Calculated properties

Crystal, Method, Remark, Result
δ-NbN(100) on a cubic LaMg2(100) substrate, r2SCAN+rVV10, -, work of interfacial separation 1.89 J/m2; minimum atom–atom distance between film and substrate 2.12 Å; contact potential across the interface -0.398 eV
Im-3m Cs(100) on Fm-3m YSe(100), r2SCAN+rVV10, -, work of interfacial separation 0.282 J/m2; minimum atom–atom distance between film and substrate 3.57 Å; contact potential across the interface -0.653 eV
"tetragonal InGaP2(112) [zincblende (110)] on an orthorhombic CaTiO3(010) substrate, coincidence cell 3", r2SCAN+rVV10, -, work of interfacial separation 0.621 J/m2; minimum atom–atom distance between film and substrate 1.92 Å; interface dipole 0.914 eV
rhombohedral PdCoO2(0001) on an orthorhombic Cu3Sn(100) substrate, r2SCAN+rVV10, -, work of interfacial separation 4.39 J/m2; minimum atom–atom distance between film and substrate 2.60 Å; contact potential across the interface -0.0392 eV
trigonal PtS2(0001) on a rhombohedral GeTe(11-20) substrate, r2SCAN+rVV10, -, work of interfacial separation 0.328 J/m2; minimum atom–atom distance between film and substrate 3.22 Å; interface dipole 0.395 eV
tetragonal Sn(100) on a cubic ZrIr3(111) substrate, r2SCAN+rVV10, -, work of interfacial separation 2.86 J/m2; minimum atom–atom distance between film and substrate 2.62 Å; contact potential across the interface -0.637 eV
Pnma GdAlO3(110) on R3m InSe(0001), r2SCAN+rVV10, -, work of interfacial separation 0.337 J/m2; minimum atom–atom distance between film and substrate 3.03 Å; interface dipole 0.0503 eV
monoclinic NdS2(100) on a monoclinic NdSe2(100) substrate, r2SCAN+rVV10, -, work of interfacial separation 1.48 J/m2; minimum atom–atom distance between film and substrate 2.92 Å; interface dipole -0.188 eV
"cubic SrHg(111) on a hexagonal Ru(10-11) substrate, coincidence cell 3", r2SCAN+rVV10, -, work of interfacial separation 2.55 J/m2; minimum atom–atom distance between film and substrate 2.77 Å; contact potential across the interface -2.02 eV
orthorhombic Ti9Se2(010) on a hexagonal AlN(10-10) substrate, r2SCAN+rVV10, this method failed a lab check: work of separation, work of interfacial separation 1.84 J/m2
orthorhombic Mg2SiO4(101) on an orthorhombic SrN6(001) substrate, r2SCAN+rVV10, -, work of interfacial separation 1.03 J/m2; minimum atom–atom distance between film and substrate 2.13 Å; interface dipole -1.12 eV
hcp Tl(0001) on a tetragonal Ti2N(110) substrate, r2SCAN+rVV10, -, work of interfacial separation 2.62 J/m2; minimum atom–atom distance between film and substrate 2.88 Å; contact potential across the interface 0.314 eV
"cubic Mg2Ge(111) on a cubic GaAs(111)B substrate, coincidence cell 2", r2SCAN+rVV10, -, work of interfacial separation 1.16 J/m2; minimum atom–atom distance between film and substrate 2.60 Å; interface dipole -1.78 eV
Fm-3m TaN(100) on Cc Ga2Se3(010), r2SCAN+rVV10, this method failed a lab check: work of separation, work of interfacial separation 1.27 J/m2
tetragonal MgAs4(101) on a cubic SrTiO3(100) substrate, r2SCAN+rVV10, -, work of interfacial separation 0.948 J/m2; minimum atom–atom distance between film and substrate 2.00 Å; interface dipole 0.631 eV
P63/mmc InSe(0001) on Pmn21 Ag3PSe4(010), r2SCAN+rVV10, -, work of interfacial separation 0.251 J/m2; minimum atom–atom distance between film and substrate 3.51 Å; interface dipole -0.0950 eV